DFT results

Crystal & Symmetry & Case & Functional & Remark & Result \\
\hline
Cu2In2SSe3 & C2, no. 5 & - & LDA & doubtful: it includes the strain energy of another functional's geometry & formation energy from the elements -0.4 eV per atom \\
α-cristobalite silicon(IV) oxide & P4_32_12, no. 96 & neutral Si interstitial, calculated in a cell of 24 atoms & PBE0@PBE & - & calculated HOMO-LUMO energy gap ΔE_HL 3.576 eV \\